DFT results

1. hcp-Ru STGB (11-23)[1-100] with C solute, one solute atom per 0.83 nm²: DFT (r2SCAN) (remark: not checked against measurements; the host has moments that may be an artifact) E$_{seg}$^FS (interstitial site in bulk Ru → most stable site on either fracture surface, negative = bound) -1.87 eV
2. N at the coincidence interface of Ru(0001) with N-terminated WC-type TaN(0001), one solute atom per 1.01 nm², matched at 16:13 surface cells, rotated by 13.9°, TaN strained by 2.2% and 2.2%: DFT (r2SCAN) (remark: not checked against measurements; an idealized interface, with no sites tried inside the TaN; the fracture surfaces are metastable) free-surface segregation energy from an interstitial site in bulk Ru (negative if bound), solute on the TaN fracture surface -0.78 eV